1. Cr3Fe3Ge2 (P-6m2, no. 187): DFT (PBE) density of states within about 0.4 eV of the Fermi level 1.015 states/eV per atom, spin polarisation near the Fermi level 0.46 %, largest spin moment on one atom 1.923 μB
2. ordered AlP0.5As0.5 (R3m, no. 160): PET-OMat-S (machine-learned potential) shear modulus (Hill average) 42.71 GPa, Young's modulus (Hill average) 107.4 GPa, elastic constant C11 138.2 GPa, elastic constant C12 45.53 GPa, elastic constant C13 36.98 GPa, elastic constant C33 147.8 GPa
3. Be3Ni (I4/mmm), (100) surface, 7.8 Å film: DFT (r2SCAN) density of states within about 0.2 eV of the Fermi level 0.276 states/eV per atom
4. TiSi (Cmmm, no. 65), (010) facet, 4.1 Å film: LDA (VWN) (remark: doubtful: it includes the strain energy of another functional's geometry) surface energy 1.40 J/m2
5. Nb2AsP (Imm2), (010) surface, 3.4 Å film: WC electron affinity 4.93 eV
6. CoNiGe4 (R-3m, no. 166), Ge_Co^0, 24-atom cell, from the pure elements: DFT (PBE) (remark: doubtful: it includes the strain energy of another functional's geometry) defect formation energy 2.47 eV
7. diamond-cubic Ge (Fd-3m): DFT (PBE) density of states within about 0.4 eV of the Fermi level 0.032 states/eV per atom
8. HfTiNbN3 (Imm2, no. 44): DFT (PBEsol) lattice constant a 3.087 Å, lattice constant b 4.363 Å, lattice constant c 9.326 Å